Calculated properties

When a HfInNTi(10-10) slab (space group P-3m1) (8.2 Å film) is calculated with r2SCAN, the specific surface energy is 2.3 J/m².

We ran r2SCAN on a Co₅Cu(11-20) slab (space group P-6m2) (7.4 Å film) and found that its specific surface energy is 2.4 J/m².

When an AgInMgSe₃(010) slab (space group Cm) (4.2 Å film) is calculated with HSE06, the specific surface energy is 0.3 J/m².

When a Ba₆IrPt(10-10) slab (space group R-3) (11.0 Å film) is calculated with HSE06 (remark: doubtful: it includes the strain energy of another functional's geometry), the specific surface energy is 0.3 J/m².